Simulation summary

compound & space group & case & method & remark & result \\
\hline
free-standing TiO2 in the rutile structure (P42/mnm, (101) slab, thickness = 4 cation layers) & - & bare surfaces & one-shot HSE06 on r2SCAN+rVV10 orbitals and geometries & not checked against measurements; the k-mesh can miss a band edge & mean ionization potential (IP) of the top and bottom surfaces 7.73 eV \\
HBr* dissociation to Br* and H* on the Al/Sc-terminated Al3Sc(111) surface & - & - & rev-vdW-DF2 & this method missed its lab check; the saddle is mainly another motion than the bond's breaking & forward barrier Ea,fwd, referenced to the adsorbed reactant 0.02 eV; Ea,app (from the gas-phase reactant) -0.38 eV \\
a-InGaZnO4 (cooling rate 270 K/ps) & - & O atom (bonded to 1 In, 1 Ga and 1 Zn; 2.38 Å from the defect) at interstitial H (charge -1; as H on metal; nearest metals Ga at 1.6 Å, Ga at 2.2 Å, In at 2.2 Å, Ga at 2.8 Å and Zn at 3.0 Å) & HSE06 on r2SCAN geometries & such values missed their lab check; a learned potential made the glass; usually not the lowest form at this charge & ¹⁷O C_Q 5.95 MHz \\
the second transition state in the aqueous oxidation of the Si-Si bond of Si(SiH3)2(OH)-SiH3 (a cluster model of silicon) by H2O2 with NH3 & - & 3 further explicit waters, etchant at 1 mol/L, its parts already together, multistep oxidation; at this point: Si-O forms, Si-Si breaks, O-O breaks and H transfer & B3LYP-D4/C-PCM & - & Si-Si bond distance (bond to the leaving group) 2.480 Å; imaginary frequency magnitude 288 1/cm \\
CNH adsorbed on Si-terminated NbSi2(10-12) & - & - & r2SCAN+rVV10//rev-vdW-DF2 & the same calculation in rev-vdW-DF2 missed its lab check & energy of formation from CH4(g), NH3(g) and H2(g) 1.41 eV \\
alpha-stannous oxide & P4/nmm, #129 & Li dopant on a Sn site & r2SCAN+rVV10 with HSE06 band edges & this method missed its lab check & most positive stable charge state 0.00 e; lowest stable charge state -1 e \\
amorphous HfO2 with 6.7 OH per nm² & - & reaction C6H12BO3* + H* → C6H13BO3 at a full inhibitor layer of pinacolborane (bound by HBpin + H* → BC6H12O2* + H2; 3.3 per nm²), 1.19 nm² cell & transition-state theory on optB88-vdW//r2SCAN+rVV10 & r2SCAN+rVV10 missed its lab check on layers' densities and losses; one patch of a glass that a learned potential made; the loss may only thin the layer & lg(r_net / s⁻¹) per site, competing pathways excluded, T = 150 °C -8.7; lg(r_net / s⁻¹) per site, competing pathways excluded, T = 250 °C -3.5; lg(r_net / s⁻¹) per site, competing pathways excluded, T = 350 °C -0.1; lg(r_net / s⁻¹) per site, competing pathways excluded, T = 450 °C 2.4 \\
cyclo[CH(SiCl2)CHCHCHCH]* → cyclo[CH(SiCl)CHCHCHCH]* + Cl* on the Si-terminated (10-12) surface of TaSi2 & - & - & harmonic transition-state theory on optB88-vdW//rev-vdW-DF2 & the same calculation in rev-vdW-DF2 missed its lab check on barriers & log10 k_fwd (s⁻¹) at 200 °C 9.5; log10 k_fwd (s⁻¹) at 300 °C 10.2; log10 k_fwd (s⁻¹) at 400 °C 10.6; log10 of the backward rate constant in site⁻¹ s⁻¹ at 300 °C and unit coverages 8.8 \\